DFT results

formula	space group	case	method	remark	result
V2WMo2	R-3m	(0001) surface, 8.9 Å film	MACE-MPA-0 (machine-learned potential)	-	E_surf 3.37 J/m2
Cs3Ag2Cl3Br2	Fmmm	Se substituting for Cl (next to 6 Cs), 1 in 9	r²SCAN	-	lattice parameter a 7.378 Å; unit-cell parameter b 7.408 Å; lattice constant c 27.50 Å; mean distance between the dopant and its 6 nearest neighbours 3.783 Å; relative change in mean atomic volume 0.911 %
monoclinic Nb2S	C2/m	selenium on the sulfur site (SeS) (site 1 of 2), 1 out of 12	r²SCAN	-	lattice parameter a 13.77 Å; unit-cell parameter b 3.374 Å; lattice constant c 9.189 Å; mean distance between the dopant and its 6 nearest neighbours 2.675 Å; relative change in mean atomic volume 0.652 %
monoclinic Nb2Ta2Ti (100) surface	C2/m	20.0 Å thick film	SG4	doubtful: it includes the strain energy of another functional's geometry	E_surf 2.95 J/m2
tetragonal Hg3BeS4	I-42m	silver on the mercury site (AgHg) (site 1 of 2), 1 out of 24	HSE	doubtful: the k-mesh, or the interpolation on it, may be too coarse	calculated largest gap near E_F 1.056 eV
Co2Al5	P63/mmc	Ni substituting for Co (6-fold site), 1 in 8	OFR2	doubtful: it includes the strain energy of another functional's geometry	substitution energy -0.01 eV
rhombohedral W5Ta2 (0001) surface	R-3m	19.3 Å thick film	LDA	-	vacuum work function 4.45 eV
tetragonal ZnCuHf4 (101) surface	P4/mcc	7.9 Å thick film	r²SCAN	-	vacuum work function 3.81 eV
trigonal Zn8ScMg3	P3m1	neutral vacant zinc site (VZn) (site 1 of 4), 36-site supercell, all Δμ = 0 relative to the elemental phases	HSE	doubtful: it includes the strain energy of another functional's geometry	formation energy 0.70 eV
monoclinic ScSeS (100) surface	P21	3.7 Å thick film	HSE	doubtful: the cell's symmetry or starting geometry may have kept it from a lower structure	DOS within ~0.2 eV of E_F 0.148 states/eV per atom
orthorhombic PtSrO3	Cmcm	-	BEEF-vdW	-	calculated lowest direct band-gap energy E_dir 1.108 eV
orthorhombic AuKRbSb	Amm2	lead on the gold site (PbAu), 1 out of 8	BLYP	doubtful: the moment doesn't fit the electron count, so bands are partly filled on this k-mesh	cell spin magnetic moment 0.898 μB; maximum local spin moment 0.421 μB